At the r²SCAN+rVV10 level, NbWSSe3 (space group P3m1) shows a N(E) within ~0.2 eV of EF of 0.503 states/eV per atom. According to DFT-r2SCAN, Cu3In2ScO6 (space group C2/m) has an atomic volume of 13.4 Å^3/atom. According to DFT (LDA), Ba2ZnF6 (space group P-3m1) (-1.5% uniaxial strain along [0001]) has an atomic volume of 13.4 Å^3/atom. According to DFT-HSE06, HfTi2In (space group P4/mmm) (remark: doubtful) has a mean magnitude of the group velocity on the Fermi surface of 4.092 10⁵ m/s. At the DFT-PBEsol level, CdZn3S4 (space group R3m) (at 3 GPa) (remark: without LO-TO splitting) shows a maximum zone-center phonon frequency (no LO-TO splitting) of 360 cm-1. At the DFT-HSE06 level, La2InGe (space group Fm-3m) (remark: doubtful: it includes the strain energy of another functional's geometry) shows an enthalpy of formation of -0.59 eV per atom. According to DFT-PBEsol, TiPd2 (space group I4/mmm) (+2% uniaxial strain along [100]) has a N(E) within ~0.2 eV of EF of 0.618 states/eV per atom, a mean magnitude of the group velocity on the Fermi surface of 3.440 10⁵ m/s and a stress along the uniaxial loading direction (positive for tension) of -2.581 GPa. At the DFT-HSE06 level, RbKNaSb (space group P63mc) shows a lattice parameter a of 5.675 Å, a c-axis length of 11.43 Å, a calculated density of 2.806 g/cm3 and a mean nearest-neighbor separation of 3.498 Å.